## Au1 O4 Pb2 Rb1 in P4mm
HSE06 hybrid DFT results
cell volume per atom: 28 Å³ per atom